DFT results

formula	system	functional	remark	result
the reaction Ir(MeCp)(chd)* → Ir(MeCp)* + chd* on Ir(211) precovered with 7.7 NH per nm²	1.82 nm² cell, chd: 1,3-cyclohexadiene	harmonic transition-state theory on rev-vdW-DF2	this method missed its lab check on clean surfaces' barriers; an adsorbate's ring lies on the surface, and has nearly left its metal; the barrier may be far too high, as the path may not begin at the reactant's lowest pose; a lower path may have been missed; DFT didn't follow the whole path; may be too fast, as any rise to the separated fragments isn't counted	log10 of the rate constant of the forward reaction in s⁻¹ at 200 °C -6.3; log10 of the rate constant of the forward reaction in s⁻¹ at 300 °C -2.7; log10 of the rate constant of the forward reaction in s⁻¹ at 400 °C -0.2
N2O* → NO* + N* on Ru(0001) precovered with 2.0 CH2CHCHCH2/nm²	1.02 nm² surface supercell	harmonic transition-state theory on optB88-vdW//rev-vdW-DF2	the same calculation in rev-vdW-DF2 missed its lab check on clean surfaces' barriers	log10 of the rate constant of the forward reaction in s⁻¹ at 200 °C 11.8; log10 of the rate constant of the forward reaction in s⁻¹ at 300 °C 12.0; log10 of the rate constant of the forward reaction in s⁻¹ at 400 °C 12.1; log10 of the site-normalized backward rate constant in s⁻¹ at unit coverages, 300 °C -5.8; log10 of the reactive sticking probability at 300 °C, assuming no blocking by the layer 0.0
reaction Rh(C2H4)2(acac)* → Rh(C2H4)(acac)* + C2H4* on Rh(111) precovered with 10.2 O per nm²	1.57 nm² cell, acac: acetylacetonate	harmonic transition-state theory on optB88-vdW//rev-vdW-DF2	the same calculation in rev-vdW-DF2 missed its lab check on clean surfaces' barriers; includes a transfer of charge that depends on the cell, and is probably overstated; may be too fast, as any rise to the separated fragments isn't counted	log10 of the rate constant of the forward reaction in s⁻¹ at 200 °C 5.6; log10 of the rate constant of the forward reaction in s⁻¹ at 300 °C 7.4; log10 of the rate constant of the forward reaction in s⁻¹ at 400 °C 8.8
CH3OH(a) → CH3O(a) + H(a) on the Mo(110) surface with a preadsorbed iodine density of 6.2 atoms/nm²	1.12 nm² surface supercell	harmonic transition-state theory on RPBE//rev-vdW-DF2	the reactant is unbound in this method, so this means little	log10 of the rate constant of the forward reaction in s⁻¹ at 200 °C 9.9; log10 of the rate constant of the forward reaction in s⁻¹ at 300 °C 10.5; log10 of the rate constant of the forward reaction in s⁻¹ at 400 °C 10.9